Computed values

formula; symmetry; case; theory; result
(NO2F)(ClF5); Cmc21; -; r2SCAN+rVV10; ΔE_f -0.6 eV atom⁻¹
BeCuIrMg; F-43m; -; DFT (r2SCAN); "crystallographic density D_x 9.61 g/cm^3; E_hull (compound itself excluded from the hull) 227 meV/atom; DOS at the Fermi level 0.31 per eV per atom"
Zr3C2Bi2; R-3m; -; r2SCAN+rVV10, for the best-conducting or the mean polarisation; first plasmon energy E_p (best-conducting or mean polarisation) 16.60 eV
CuLiSb; P4/nmm; -; DFT (r2SCAN); ΔE_f -0.3 eV atom⁻¹
CsTlTe3; Pmmn; -; r2SCAN+rVV10; calculated band gap 0.8 eV
Bi2Pd; Fm-3m; -; DFT (PBEsol); "phonon-limited electrical resistivity at 300 K in the lowest-resistivity direction 9.81 μΩ·cm; electrical resistivity anisotropy ratio (max/min) 1.00; resistivity due to phonon scattering at 77 K, calculated with Ziman's formula 2.11 μΩ·cm; phonon-limited temperature coefficient of resistivity α (300 K) 0.342 % per K; τ_Drude(300 K) 14.6 fs; plasma frequency (PBEsol) 5.85 eV"
Tl3Sb; I4/mmm; -; DFT (r2SCAN); total magnetic moment per atom 0.0 μB per atom
Y2B3H; Cmcm; -; DFT (r2SCAN); "crystallographic density D_x 4.79 g/cm^3; atomisation energy per atom 5.47 eV atom⁻¹; DOS at the Fermi level 0.251 per eV per atom"
NbBa2O4; I4/mmm; -; r2SCAN+rVV10; calculated band gap 0.0 eV
Cd4AuRbAs2; R-3m; -; DFT (PBEsol); "phonon-limited electrical resistivity at 300 K in the lowest-resistivity direction 9.98 μΩ·cm; electrical resistivity anisotropy ratio (max/min) 50.64; ρ(300 K) for 8 nm × 8 nm wire 27.0 μΩ·cm"
CeBa2Li2O5; C2/m; -; DFT (r2SCAN); "κ_L (avg., isotopically pure, 300 K, r2SCAN-BTE) 3.65 W/m-K; fractional four-phonon contribution to the inverse lifetime of heat-carrying phonons at 300 K from Boltzmann transport theory at the r2SCAN level 9 %"
PtMgSi; Pnma; -; DFT (r2SCAN); "flat-surface solar absorptance 42 %; localised surface plasmon Q factor (−ε_1/ε_2) for 633 nm light 0.34; reflectance at 633 nm 62 %; visible light transmission (VLT) at 10 nm film thickness 33 %"
Ca2GeAsN2; P4mm; wavelength: 633, thickness: 20; DFT (r2SCAN); "minimum plasma frequency over polarization directions 1.09 eV; reflectance at 633 nm 60 %; localised surface plasmon Q factor (−ε_1/ε_2) for 633 nm light 0.79; CIE L* 81; a* -1; CIELAB b* 8"
AlNaS2; Pna2_1; -; r2SCAN+rVV10; "lowest optical phonon frequency at Γ 74 cm-1; maximum zone-center phonon frequency with LO-TO splitting 543 cm-1; average frequency ω_avg of the polar lattice vibrations 208 cm-1"
Al2NiMg; Cmcm; -; r2SCAN, for the best-conducting or the mean polarisation; first plasmon energy E_p (best-conducting or mean polarisation) 16.28 eV
NbAuK2O4; Amm2; -; DFT (r2SCAN); "electronic dielectric constant 4.75; lowest optical phonon frequency at Γ 87 cm-1; maximum zone-center phonon frequency with LO-TO splitting 825 cm-1; average frequency ω_avg of the polar lattice vibrations 148 cm-1"